Computed values

When VRu3 [#194] (applied [0001]–[11-20] shear of +5.4%) is calculated with PET-OMat-S (machine-learned potential), the strain energy E_s is 10.79 meV per atom and the tangential stress is 4.554 GPa.